Simulation summary

| Formula | System | Theory | Remark | Ga 2p BE shift vs. mean Ga BE of the defect-free film [eV] |
|---|---|---|---|---|
| amorphous gallium-zinc oxide (5:1 Ga:Zn) | Ga atom (with a share of the trapped electrons; neighbours O at 1.87, 1.89 and 1.94 Å; nearest metal Ga at 2.40 Å; 1.61 Å from the defect) at an O vacancy (charge 0; the missing O was bonded to 2 Ga and 1 Zn; nearest metals Ga at 1.6 Å, Ga at 1.7 Å, Zn at 2.6 Å, Ga at 3.0 Å and Ga at 3.3 Å) | LAK ΔSCF on r²SCAN geometries | not checked against measurements; a learned potential made the glass | -0.26 |